First-principles data

Within HSE06, the Mn_Cd defect (next to 4 Se) in Cd4MgS3Se2 (space group Cm) (1 in 12) (remark: doubtful: it includes the strain energy of another functional's geometry) is found to have a substitution energy of -0.63 eV. The Sn_Si defect in PtMgSi (space group Pnma) (1 in 16) was studied in r2SCAN+D3(BJ)+SOC (remark: doubtful: it includes the strain energy of another functional's geometry), where its substitution energy equals 0.76 eV. The Cu_Co defect in CoIr7 (space group Fm-3m) (1 in 4) was studied in HSE06, where its substitution energy equals 1.11 eV. Br substituting for I (site 3 of 3) in LuSbI6 (space group C2) (1 in 24) was studied in vdW-DF-cx (remark: doubtful: it includes the strain energy of another functional's geometry), where its substitution energy equals -0.32 eV. Within GAM, the Li_Cu defect (site 2 of 2) in SnCu3 (space group I4/mmm) (1 in 24) (remark: doubtful: it includes the strain energy of another functional's geometry) is found to have a substitution energy of 0.20 eV. Within OFR2, the Rh_Co defect (6-fold site) in Al5Co2 (space group P63/mmc) (1 in 8) (remark: doubtful: it includes the strain energy of another functional's geometry) is found to have a substitution energy of -0.58 eV. In substituting for Pb in PbSi3 (space group P-4m2) (1 in 8) was studied in r2SCAN, where its substitution energy equals -0.21 eV. Ag substituting for Zr in ZrTe (space group P-6m2) (1 in 18) was studied in PET-OMAD-S (machine-learned potential), where its substitution energy equals 2.34 eV. The Ga_B defect in cubic BAs (1 in 16) was studied in HSE06 (remark: doubtful: it includes the strain energy of another functional's geometry), where its substitution energy equals 0.87 eV. The Cd_V defect in V2NiS4 (space group P-1) (1 in 10) was studied in optB88-vdW (remark: doubtful: it includes the strain energy of another functional's geometry), where its substitution energy equals 3.16 eV. The Te_Se defect in Bi2PtSe (space group R-3m) (1 in 7) was studied in HSE06, where its substitution energy equals 0.23 eV. Within GAM, Cu substituting for Pd in LaPd2Ge (space group Pnma) (1 in 16) (remark: doubtful: it includes the strain energy of another functional's geometry) is found to have a substitution energy of 1.63 eV. The Te_S defect in Sn2Pd3S2 (space group I213) (1 in 8) was studied in PBEsol, where its substitution energy equals 0.50 eV. The Hf_Zr defect in TaZrC2 (space group R-3m) (1 in 8) was studied in PET-OMat-S (machine-learned potential), where its substitution energy equals -0.18 eV. The Se_O defect in Bi2SrO6 (space group P-31m) (1 in 18) was studied in BLYP (remark: doubtful: it includes the strain energy of another functional's geometry), where its substitution energy equals 2.24 eV. The Mn_Fe defect (10-fold site) in Fe6B2Si (space group Immm) (1 in 24) was studied in r2SCAN, where its substitution energy equals -0.07 eV. The Pd_Mg defect (site 1 of 2) in Mg2SiO4 (space group P-3m1) (1 in 8) was studied in PBEsol, where its substitution energy equals 6.31 eV. The Ga_Sn defect (site 1 of 3) in Sn6Nb6Ca (space group P6/mmm) (1 in 12) was studied in rVV10 (remark: doubtful: it includes the strain energy of another functional's geometry), where its substitution energy equals 0.27 eV. Cd substituting for Zn (site 1 of 2) in MgZn2Te3 (space group P21) (1 in 8) was studied in SevenNet-l3i5 (machine-learned potential), where its substitution energy equals 0.07 eV. Within SevenNet-0 (machine-learned potential), the Pb_Mo defect (site 2 of 4) in Mo5W3 (space group P4mm) (1 in 20) is found to have a substitution energy of 2.67 eV. The N_O defect (site 3 of 3) in LiK2BO3 (space group P1) (1 in 18) was studied in HSE06, where its substitution energy equals 5.13 eV. Within PET-OMAD-S (machine-learned potential), the Re_Ta defect in D022 Al3Ta (space group I4/mmm) (1 in 9) is found to have a substitution energy of 0.79 eV. The Ge_Si defect in tetragonal SiS2 (1 in 16) was studied in PET-OMat-S (machine-learned potential), where its substitution energy equals 0.93 eV. The Nb_Ti defect in Cr4TaTi (space group F-43m) (1 in 4) was studied in r2SCAN+rVV10, where its substitution energy equals 0.30 eV. Zn substituting for In in Ti2MnIn (space group P4/mmm) (1 in 8) was studied in r2SCAN, where its substitution energy equals -0.10 eV. Mg substituting for Bi in SrPd2Bi (space group R-3m) (1 in 8) was studied in PET-OMat-S (machine-learned potential), where its substitution energy equals -0.10 eV. Co substituting for Ni in Cr2NiB2 (space group Immm) (1 in 7) was studied in MS-B86bl (remark: doubtful: it includes the strain energy of another functional's geometry), where its substitution energy equals 0.02 eV. The In_Pb defect (next to 6 Te) in Sn3Pb3SeTe5 (space group P2/m) (1 in 6) was studied in r2SCAN, where its substitution energy equals 0.40 eV. The Cu_Zn defect (next to 4 Al and 8 Zn) in AlZn3 (space group P4/mmm) (1 in 24) was studied in r2SCAN (remark: doubtful), where its substitution energy equals -0.29 eV. Within HSE06, the W_Zr defect (site 1 of 2) in Co3ZrB2 (space group R-3m) (1 in 6) is found to have a substitution energy of 1.52 eV. The Ga_Zn defect in ZnMg4Sr5 (space group P4/mmm) (1 in 4) was studied in PBEsol, where its substitution energy equals -0.55 eV. Within MACE-MPA-0 (machine-learned potential), the Sc_Ca defect in CaCsP (space group P4/nmm) (1 in 8) is found to have a substitution energy of 0.26 eV.